Computed values

Compound; Symmetry; System; Method; Result
InBAsP; No. 25; -; GGA-PBEsol; "DOS within ~0.2 eV of EF 0.264 states/eV per atom; arithmetic mean of the Voigt and Reuss shear moduli 26.61 GPa; modulus of elasticity (Hill average) 72.54 GPa"
Na3Ag2; P4/mmm; -; LDA; DOS within ~0.2 eV of EF 0.272 states/eV per atom
TiMoN; No. 109; +1.6% (001) biaxial strain, out-of-plane dimension fixed; GGA-PBE; "DOS within ~0.2 eV of EF 0.943 states/eV per atom; E_strain 10.91 meV atom⁻¹; average of the two in-plane principal stresses (tension taken as positive) 8.588 GPa"
alpha-Ti; No. 194; (0001)-plane biaxial strain: +1.5%; LDA; "DOS within ~0.2 eV of EF 1.092 states/eV per atom; mean magnitude of the group velocity on the Fermi surface 2.661 10⁵ m/s; E_strain 3.967 meV atom⁻¹; average of the two in-plane principal stresses (tension taken as positive) 2.990 GPa"